[HSE06 hybrid DFT] wurtzite InAs in P63mc, interstitial In (remark: further charges may be stable): donor level (0/+) above Ev = 0.47 eV, donor level (0/+) below Ec = 0.00 eV
[DD-RSH-CAM] Pt₂RbS₃ in R3̄m, #166, sulfur vacancy: double acceptor level (2-/-) above Ev = 2.46 eV, double acceptor level (2-/-) below Ec = 0.14 eV
[r2SCAN meta-GGA] diamond cubic Si in Fd-3m, Sn on Si's site next to interstitial Ni (remark: Sn_Si–Ni_i(0) is lower with its parts further apart): donor level (0/+) above Ev = -0.06 eV
[HSE06 hybrid DFT] rutile SnO₂, pair made of an aluminum atom occupying a tin lattice site and a fluorine atom occupying an oxygen lattice site: donor level (0/+) above Ev = 0.37 eV, donor level (0/+) below Ec = 2.47 eV
[HSE06 hybrid DFT] InScSe₂ in R3m, #160, hydrogen interstitial: acceptor level (-/0) above Ev = 0.00 eV, acceptor level (-/0) below Ec = 0.40 eV
[HSE06 hybrid DFT] GeSeS in P2₁/c, #14, fluorine atom occupying a sulfur lattice site: donor level (0/+) above Ev = 1.55 eV, donor level (0/+) below Ec = 1.06 eV, acceptor level (-/0) above Ev = 1.77 eV, acceptor level (-/0) below Ec = 0.84 eV
[HSE06 hybrid DFT] BaPdS₂O₈ in C2/m, #12, chlorine atom occupying an oxygen lattice site, Wyck. 4i, x/a = 0.36, y/b = 0, z/c = 0.03: transition level (-/+) above Ev = 2.22 eV, transition level (-/+) below Ec = 1.10 eV
[HSE06 hybrid DFT] CsTeSe₃ in P2₁/c, #14, fluorine atom occupying a selenium lattice site, site multiplicity 4, Wyckoff letter e, coordinates 0.12 0.6 0.47 (remark: further charges may be stable): donor level (0/+) above Ev = 0.30 eV, donor level (0/+) below Ec = 1.00 eV, acceptor level (-/0) above Ev = 0.44 eV, acceptor level (-/0) below Ec = 0.86 eV